Simulation summary

Formula & Case & Functional & Remark & A$_{iso}$(⁶⁹Ga) [MHz] & b(⁶⁹Ga) (axial hf term, A∥ = a + 2b) [MHz] \\
\hline
GaN (gallium(III) nitride) & Ag atom occupying a Ga lattice site (Ag$_{\mathrm{Ga}}$), charge +1, spin 3/2, about C3v symmetry, nucleus: Ga with 4 N at 1.94 to 1.95 Å, 3.23 Å from the atom with the most spin, mean of 3 alike & PBEsol on HSE06 geometries & the isotropic part lacks core polarization & -16.6 & 0.94 \\
GaAs (gallium(III) arsenide) & vacancy-Si pair (Vac$_{\mathrm{As}}$–Si$_{\mathrm{As}}$), charge -1, spin 1/2, about C1 symmetry, nucleus: Ga with 4 As at 2.44 to 2.46 Å, 4.12 Å from the atom with the most spin & r2SCAN on HSE06 geometries & this charge is never the stable one; the isotropic part lacks core polarization; in a test radical the isotropic part was over 25% off the all-electron value & 147 & 6.37 \\